DFT results

Crystal  Space group  Theory  Result
Cd3SeS2  Fdd2  r2SCAN+rVV10  hydrostatic piezoelectric charge coefficient 0.0 pC/N; minimum principal converse piezoelectric coefficient d with the field along the polar axis -6.3 pC/N; maximum shear-mode piezoelectric charge coefficient 12.7 pC/N; k²_max (thickness-shear mode) 4.4 %
Hg4As3P5  P1  AMSET without the carriers' screening of phonons (r2SCAN's bands fitted to HSE06's, with spin-orbit coupling)  ratio of POP to total scattering rate for holes in the pristine crystal at T = 600 K 96 %; maximum p-type power factor along the best axis at 600 K from AMSET 15.9 μW/(cm K²); σ (p = 10¹⁹ cm⁻³, 600 K, AMSET) 73 S/cm; hole drift mobility μ computed using AMSET at a carrier density of 10¹⁹ cm⁻³ and 600 K 46 cm²/Vs
Sc3AlB (scandium aluminum boride)  Pm-3m  DFT-r2SCAN  calculated density 2.86 g/cm3; formation energy with respect to competing phases 162 meV atom⁻¹; density of states at the Fermi energy 0.97 per eV per atom
Be4Si3P2Se3  P-4m2  DFT-r2SCAN  magnetic moment per atom 0.00 μB/atom